DFT results

TiB₂ in No. 191, copper diffusing by the vacancy mechanism, replacing titanium, paired with a vacancy on the Ti sublattice, rich limits from elemental solids or vacancy formation energy falling to zero, secondary compounds ignored / r²SCAN (remark: this method missed its lab check; may not be converged with the cell's size; an upper bound; diffusion in real samples may be far faster) / diffusion activation energy at the equilibrium vacancy concentration under Ti-rich conditions: 10.04 eV / diffusion activation energy at the equilibrium vacancy concentration under B-rich conditions: 6.68 eV
Co in place of one Ir atom 4.6 Å below the stepped Ir(211) surface / rev-vdW-DF2 (remark: this method missed its lab check on pure metals) / substitutional formation energy referenced to ferromagnetic solid Co and to solid Ir: 0.22 eV
a-InGaZnO₄ at a low density of 4.75 g/cm³, O atom (neighbours Zn at 1.92 Å (which has 4 O), Zn at 1.95 Å (4 O), In at 2.04 Å (2 O); 3.54 Å from the defect) at an O vacancy holding one H (charge 0; as H on metal; the missing O was bonded to 2 In and 1 Ga; nearest metals Ga at 1.8 Å, In at 2.0 Å, In at 3.0 Å, Zn at 3.1 Å and In at 3.8 Å) / r²SCAN (remark: not checked against measurements; a learned potential made the glass; this form is never the stable one in HSE06) / isotropic ¹⁷O hyperfine constant a_iso: -59.0 MHz / principal ¹⁷O hyperfine coupling constant of smallest magnitude: -35.0 MHz / ¹⁷O hyperfine coupling Ayy (intermediate-magnitude principal value): -35.0 MHz / largest-magnitude ¹⁷O A-tensor principal component: -106 MHz
thermal-mode ALD Co on Co(0001) (precursor: CoCl₂, co-reactant: O₂), doses: 10 Pa for 2 s then 100 Pa for 10 s, with 5 s purges / a mean-field microkinetic model on optB88-vdW//rev-vdW-DF2 (worse than guessing on published processes) (remark: this model missed its lab check; growth may be false or begin too cold, as the functionals may put it too far downhill; no growth of Co, with solid Co3O4 favoured; that may be false, as this functional puts deposition too far uphill) / net Co gain per ALD cycle at a substrate temperature of 100 °C: 0.00 atoms/nm² / net Co gain per ALD cycle at a substrate temperature of 200 °C: 0.00 atoms/nm² / net Co gain per ALD cycle at a substrate temperature of 300 °C: 0.00 atoms/nm² / net Co gain per ALD cycle at a substrate temperature of 400 °C: 0.00 atoms/nm²
gas-phase reaction Sn(OiPr)4 → Sn(OiPr)3 + OiPr / a collision-limit estimate on r²SCAN-D4//PBE0-D3(BJ) (remark: not checked against measurements) / upper limit of log10 k∞ (k∞ in s⁻¹) at 200 °C: -11.4 / upper limit of log10 k∞ (k∞ in s⁻¹) at 300 °C: -5.7 / upper limit of log10 k∞ (k∞ in s⁻¹) at 400 °C: -1.8
clean TiN (100) facet, reaction Ru(EtCp)2 → C14H17Ru* + H* (by C-H scission, on the surface's metal atoms; Ru(EtCp)2 = bis(ethylcyclopentadienyl)ruthenium) at a full inhibitor layer of butylamine (bound by BuNH2 → C4H10N* + ½ H2; 5.6 per nm²), supercell area of 1.78 nm² / rev-vdW-DF2//r²SCAN+rVV10 (remark: not checked against measurements; other bonds change too) / reaction energy to the adsorbed products, relative to the separated reactants: 2.14 eV
ZrO₂ in the amorphous state, reaction Zr-O + H2O → Zr-OH + H-O of one molecule with one Zr-O bond, for cleavage of one 1.99 Å bond selected for a low transition-state energy, where the attacked Zr has 6 O neighbors and the departing O has 2 Zr neighbors, with an Zr–O–Zr angle of 119° / r²SCAN on r²SCAN+rVV10 geometries (remark: barely checked against measurements; a learned potential made the glass; other bonds change too; probably about 0.2 eV too low, to judge by coupled cluster on molecules; the search is unsure in glasses with a metal; the attacked bond doesn't fully break) / barrier height ΔE‡ relative to the infinitely separated molecule and glass: -0.08 eV / transition-state energy above the molecule's lowest state beside the bond: 0.15 eV
O_i near the a-HfO₂/a-In₃GaZn₂O₈ interface, 0.4 Å into the amorphous In3GaZn2O8 from interface 1, bonded to 1 Hf + 1 O + 2 Zn at charge 0, bonded to 2 In + 2 Zn at charge -2 / HSE06 (remark: one site in one model; a metastable level; the glass itself may hold the carrier; not converged with the cell's size; this method missed its lab check) / (0/-1) charge transition level above the VBM of amorphous In₃GaZn₂O₈: 2.00 eV / conduction band minimum of amorphous In₃GaZn₂O₈ minus the (0/-1) charge transition level: 0.26 eV / (0/-1) charge transition level above the VBM of amorphous HfO₂: 2.40 eV / conduction band minimum of amorphous HfO₂ minus the (0/-1) charge transition level: 3.15 eV
gaseous ZrCl3(OMe) / PBE0-D3(BJ) / R(Zr-Cl), central atom-ligand: 2.343 Å / R(Zr-O), central atom-ligand: 1.863 Å / IAO charge on the central Zr: 1.37 e / atoms-in-molecules (AIM) charge of the central Zr atom: 2.45 e
δ′-Al3Li in Pm-3m / PBEsol + Boltzmann transport (remark: the same calculation in r2SCAN missed its lab check) / intrinsic (phonon-limited) resistivity ρ at 295 K: 4.67 uOhm cm / intrinsic (phonon-limited) resistivity ρ at 373 K: 6.17 uOhm cm / intrinsic (phonon-limited) resistivity ρ at 673 K: 11.8 uOhm cm
hydroxylated anatase TiO2(001), with 4.7 terminal OH per nm², C atom (in C9H21O6Ti; bonded to 3 H and C; one of 6 alike) of the adsorbed product of the step O-Ti(OiPr)3* + O3 → O-Ti(OiPr)2(OCMe2-OOOH)* (earlier: Ti(OiPr)4 binds at O-H and loses OiPr as iPrOH), coverage 0.78 per nm² / PBEsol ΔSCF on r²SCAN+rVV10 geometries (remark: not checked against measurements; the real surface's full reconstruction is left out; the product may have lower forms) / core-level C 1s binding-energy shift (relative to C bonded to 3 H and C in gaseous Ti(OiPr)4): -0.28 eV
monoclinic HfO₂(1̄11) hydroxylated to 2.3 bridged and 2.3 terminal OH groups/nm², C atom (bonded to 3 H and O) of intact adsorbed SiMe3(OMe), surface concentration Γ = 0.76 nm⁻² / HSE06 ΔSCF on r²SCAN+rVV10 geometries (remark: not checked against measurements; at best metastable, as a reacted form is lower) / core-level C 1s binding-energy shift (relative to C bonded to 3 H and O in gaseous SiMe3(OMe)): -0.27 eV
2D MoS₂ (one monolayer thick) after uptake of 5.7 O atoms per nm², cell area 1.40 nm² / r²SCAN+rVV10 (remark: a rebuilt layer, which a real surface needn't reach) / highest occupied energy level of the slab with respect to vacuum: -7.52 eV / conduction band minimum of the slab relative to vacuum: -6.92 eV
bare Mo(110) versus amorphous Si3N4 with 4.3 NH2 and 4.3 NH per nm², initial uptake of Mo(CO)6 after the inhibitor methanesulfonic acid (100 Pa; a full layer wherever it stays), precursor at 10 Pa / transition-state theory on optB88-vdW//r²SCAN+rVV10 (no better than guessing on published processes) (remark: r2SCAN+rVV10 missed its lab check on sticking probabilities; first steps on ideal surfaces, not a film's selectivity; one patch of a glass that a learned potential made; the slab has a lower form; this approach missed its lab check on selectivity; uptake on Mo(110) may be too low; uptake on Si3N4 may be too high) / log10 of the uptake rate ratio of Mo(110) to Si₃N₄ at 150 °C: -5.9 / log10 of the uptake rate ratio of Mo(110) to Si₃N₄ at 250 °C: -5.5 / log10 of the uptake rate ratio of Mo(110) to Si₃N₄ at 350 °C: -5.3
Pca2₁ Hf₀.₅Zr₀.₅O₂ with 12.5% Sb on cation sites, compensated by vacancies on 3.12% of O sites, σ = 0, Hf₁₄Zr₁₄Sb₄O₆₂ SQS (one configuration), monodomain, direction 1 = longest axis, direction 3 = +P defined from the fluorite structure / HSE06 (remark: not checked against measurements; functionals disagree widely) / piezoelectric stress constant e33: -3.02 C/m²
clean Cu(111), Hf(NO3)4 adsorbed on a full inhibitor layer of aniline (bound by aniline → C6H6N* + ½ H2; 5.4 per nm²), less one molecule per cell,, supercell area of 1.48 nm² / r²SCAN+rVV10 / d_min(O_molecule–H_inhibitor): 2.52 Å / Hf height of the precursor above the pristine layer's top heavy atom: 4.0 Å / sum of the Bader net atomic charges over the adsorbed molecule: -0.21 e